Computed values

- In-Zn-O in the amorphous phase (In:Zn at. ratio 2:1), 48 In atoms, pristine, quenched model 8: r2SCAN (remark: not checked against measurements; a learned potential made the glass) initial-state contribution to the indium 1s binding-energy shift, averaged over the 3 atoms bonded to 4 O and referenced to the average of all indium atoms 0.41 eV, initial-state contribution to the indium 1s binding-energy shift, averaged over the 22 atoms bonded to 5 O and referenced to the average of all indium atoms 0.04 eV, initial-state contribution to the indium 1s binding-energy shift, averaged over the 23 atoms bonded to 6 O and referenced to the average of all indium atoms -0.09 eV